Computed values

HSE06 on r²SCAN geometries gives an O atom (neighbours Ga at 1.83 Å (which has 4 O), Ga at 1.92 Å (3 O), In at 2.18 Å (6 O); 3.03 Å from the defect) at an O vacancy holding one H (charge -1; as H on metal; the missing O was bonded to 2 Ga and 1 Zn; nearest metals Ga at 1.6 Å, Zn at 1.6 Å, Ga at 1.9 Å, Zn at 3.6 Å and Ga at 3.8 Å) in non-crystalline InGaZnO₄ (remark: such values missed their lab check; a learned potential made the glass; metals trap two of the electrons, and in HSE06 such forms are almost never as stable as charge +1; includes a lasting rearrangement of the glass) an electric quadrupole coupling constant C_Q of the O-17 nucleus of 6.53 MHz and an asymmetry parameter of the nuclear quadrupole interaction of 0.16.